* Si, vacancy, charge -1, spin 1/2, about C2v symmetry, nucleus: Si with 4 Si at 2.36 to 2.38 Å, 4.05 Å from the atom with the most spin, mean of 2 alike: hybrid DFT (HSE06) (remark: not the lowest state that a search found; the ground state is unsure; rough, as it's sensitive to the k-mesh; the isotropic part lacks core polarization) ²⁹Si A-tensor principal component of least magnitude -20.5 MHz, ²⁹Si A-tensor principal component of second-largest magnitude -21.3 MHz, ²⁹Si principal hyperfine coupling constant of largest magnitude -32.8 MHz
* 4H-SiC (P63mc), vacancy of Si, 4H polytype, charge -2, spin 1, on the quasi-cubic site of Si, about Cs symmetry, nucleus: Si with 4 C at 1.82 to 1.91 Å, 3.68 Å from the atom with the most spin, mean of 4 alike: hybrid DFT (HSE06) (remark: not fully relaxed; the isotropic part lacks core polarization) ²⁹Si A-tensor principal component of least magnitude 13.1 MHz, ²⁹Si A-tensor principal component of second-largest magnitude 13.7 MHz, ²⁹Si principal hyperfine coupling constant of largest magnitude 14.4 MHz
* α-quartz SiO<sub>2</sub> (#154), H interstitial, charge 0, spin 1/2, about C2 symmetry, nucleus: Si with 4 O at 1.61 Å, 2.81 Å from the atom with the most spin, mean of 2 alike: hybrid DFT (HSE06) (remark: this charge is never the stable one; the isotropic part lacks core polarization) ²⁹Si A-tensor principal component of least magnitude 0.13 MHz, ²⁹Si A-tensor principal component of second-largest magnitude 2.01 MHz, ²⁹Si principal hyperfine coupling constant of largest magnitude 2.17 MHz
* beta-Si<sub>3</sub>N<sub>4</sub> (#176), C substituting for Si next to a Si vacancy, charge 0, spin 1, about C1 symmetry, nucleus: Si with 4 N at 1.70 to 1.80 Å, 1.7 Å from the atom with the most spin: hybrid DFT (HSE06) (remark: the ground state is unsure; the isotropic part lacks core polarization) ²⁹Si A-tensor principal component of least magnitude 14.2 MHz, ²⁹Si A-tensor principal component of second-largest magnitude 16.3 MHz, ²⁹Si principal hyperfine coupling constant of largest magnitude 17.0 MHz
* sinoite (Si<sub>2</sub>N<sub>2</sub>O), N vacancy next to the H interstitial, charge -1, spin 1/2, about C1 symmetry, nucleus: Si with 1 O at 1.63 Å and 3 N at 1.72 to 1.73 Å, 3.13 Å from the atom with the most spin: hybrid DFT (HSE06) (remark: this charge is never the stable one; the isotropic part lacks core polarization) ²⁹Si A-tensor principal component of least magnitude -44.2 MHz, ²⁹Si A-tensor principal component of second-largest magnitude -44.3 MHz, ²⁹Si principal hyperfine coupling constant of largest magnitude -52.9 MHz
* zinc blende Si<sub>0.5</sub>Ge<sub>0.5</sub>, C interstitial, an ordered alloy, charge +1, spin 1/2, about C2v symmetry, nucleus: Si with 4 Ge at 2.39 to 2.40 Å, 9.17 Å from the atom with the most spin, mean of 4 alike: hybrid DFT (HSE06) (remark: sensitive to the k-mesh; the isotropic part lacks core polarization) ²⁹Si A-tensor principal component of least magnitude -3.90 MHz, ²⁹Si A-tensor principal component of second-largest magnitude -4.09 MHz, ²⁹Si principal hyperfine coupling constant of largest magnitude -5.06 MHz